1. NbAu3SeTe3 (#160): PBEsol orientationally averaged effective hole mass (harmonic average) 0.267 m₀, shear modulus (VRH average) 18.56 GPa, Hill-averaged Young's modulus 46.98 GPa, C11 56.61 GPa, C12 21.04 GPa
2. Ag3NO3Se (#161): HLE17 orientationally averaged effective hole mass (harmonic average) 1.690 m₀